First-principles data

According to r2SCAN meta-GGA, LaIn5Al in P4/mmm has a mean Bader charge (La) of 1.29 e, a mean Bader charge (In) of -0.36 e and a mean Bader charge (Al) of 0.49 e. At the r2SCAN meta-GGA level, Cu6Au2Ga in C2/m shows a states at the Fermi level of 0.27 per eV per atom.